Compound; Symmetry; Case; Method; Mass-weighted displacement ΔQ between the charge states (0/-1) [amu^½ Å]; Largest displacement of an atom between the charge states (0/-1) [Å]
wurtzite AlN; P63mc; B on Al's site next to a vacancy of N, net spin 1 μB at charge 0 and 0 μB at charge -1; DFT (r2SCAN); 4.55; 0.96